[DFT (r2SCAN)] N-doped (11-21)[1-100] symmetric tilt grain boundary in hcp Ru, interstitial, 1.19 solute atoms per nm²: shortest N-Ru distance = 1.91 Å, Bader charge of the N solute = -1.06 e, expansion normal to the boundary, relative to the clean one = 0.06 Å